Computed values

B4 MgO (+5.4% [1$\bar{1}$00]/[0001] shear strain) was studied in PBE+D3(BJ)-ATM, where its hole effective mass m$_{h}$* harmonically averaged over directions equals 1.040 mₑ.

Within PBEsol, PbGeSiO$_{6}$ (P2, No. 3) is found to have a hole effective mass m$_{h}$* harmonically averaged over directions of 2.918 mₑ.

BaSrTiPbO6 (Pmm2) (+2.4% biaxial strain in the (001) plane, other dimensions held) was studied in TPSS (remark: doubtful), where its hole effective mass m$_{h}$* harmonically averaged over directions equals 1.248 mₑ.

Within LDA, ordered CsPbCl$_{1.5}$Br$_{1.5}$ (Pmmm, No. 47) (+0.8% [010] uniaxial strain) is found to have a hole effective mass m$_{h}$* harmonically averaged over directions of 0.153 mₑ.